First-principles data

DD-r²SCAN run on MgO (magnesium oxide) (Fm-3m, No. 225), Cr on the Mg site, lowest-energy structure taken separately for each charge (remark: the supercell may bias an open shell's anisotropy; not checked against measurements) finished: slope of the formation energy with tensile biaxial strain in the (001) plane (charge +1, Fermi level at the valence band top) = 11 meV/%, slope of the formation energy with tensile strain under uniaxial stress along [110] (charge +1, Fermi level at the valence band top) = 5 meV/%
HSE06 hybrid DFT run on InGaZnO4 (IGZO) (P2/m, No. 10), interstitial H neighboring Li on the Zn site, ordered cation arrangement, most stable geometry at each charge q (remark: the supercell may bias an open shell's anisotropy; not checked against measurements) finished: slope of the formation energy with tensile biaxial strain in the (001) plane (charge +1, Fermi level at the valence band top) = 58 meV/%, slope of the formation energy with tensile strain under uniaxial stress along [100] (charge +1, Fermi level at the valence band top) = 13 meV/%
HSE06 hybrid DFT run on θ-alumina, oxygen–aluminum divacancy, lowest-energy structure taken separately for each charge (remark: the supercell may bias an open shell's anisotropy; not checked against measurements) finished: slope of the formation energy with tensile biaxial strain in the (001) plane (charge +1, Fermi level at the valence band top) = 74 meV/%, slope of the formation energy with tensile strain under uniaxial stress along [100] (charge +1, Fermi level at the valence band top) = 4 meV/%
DD-r²SCAN run on alpha-quartz SiO2 (P3221), Bi on Si's site, in its lowest form at each charge (remark: the supercell may bias an open shell's anisotropy; not checked against measurements) finished: slope of the formation energy with tensile biaxial strain in the (001) plane (charge 0) = -68 meV/%, slope of the formation energy with tensile strain under uniaxial stress along [100] (charge 0, minimum over orientations) = -51 meV/%, slope of the formation energy with tensile strain under uniaxial stress along [100] (charge 0, maximum over orientations) = 11 meV/%
HSE06 hybrid DFT run on beta-silicon nitride (P63/m, No. 176), interstitial Ta, lowest-energy structure taken separately for each charge (remark: the supercell may bias an open shell's anisotropy; not checked against measurements) finished: slope of the formation energy with tensile biaxial strain in the (001) plane (charge +1, Fermi level at the valence band top) = -31 meV/%, slope of the formation energy with tensile strain under uniaxial stress along [100] (charge +1, Fermi level at the valence band top, minimum over orientations) = -57 meV/%, slope of the formation energy with tensile strain under uniaxial stress along [100] (charge +1, Fermi level at the valence band top, maximum over orientations) = 18 meV/%
HSE06 hybrid DFT run on monoclinic hafnium oxide (P21/c, No. 14), interstitial Co, lowest-energy structure taken separately for each charge (remark: the supercell may bias an open shell's anisotropy; not checked against measurements) finished: slope of the formation energy with tensile biaxial strain in the (001) plane (charge +3, Fermi level at the valence band top) = -100 meV/%, slope of the formation energy with tensile strain under uniaxial stress along [100] (charge +3, Fermi level at the valence band top) = -1 meV/%
r2SCAN meta-GGA run on β-gallium oxide (C2/m, No. 12), Ni on the Ga site, lowest-energy structure taken separately for each charge (remark: the supercell may bias an open shell's anisotropy; not checked against measurements) finished: slope of the formation energy with tensile biaxial strain in the (001) plane (charge 0) = 44 meV/%, slope of the formation energy with tensile strain under uniaxial stress along [100] (charge 0) = 37 meV/%
HSE06 hybrid DFT run on monoclinic zirconia (P21/c, No. 14), Pb on the Zr site, lowest-energy structure taken separately for each charge (remark: the supercell may bias an open shell's anisotropy; not checked against measurements) finished: slope of the formation energy with tensile biaxial strain in the (001) plane (charge +1, Fermi level at the valence band top) = -41 meV/%, slope of the formation energy with tensile strain under uniaxial stress along [100] (charge +1, Fermi level at the valence band top) = -11 meV/%
DD-r²SCAN run on HfZrO4 (HZO) (Pc, No. 7), Fe on the Hf site, ordered alloy, lowest-energy configuration for each charge state (remark: the supercell may bias an open shell's anisotropy; not checked against measurements) finished: slope of the formation energy with tensile biaxial strain in the (001) plane (charge -2, Fermi level at the valence band top) = -37 meV/%, slope of the formation energy with tensile strain under uniaxial stress along [100] (charge -2, Fermi level at the valence band top) = 32 meV/%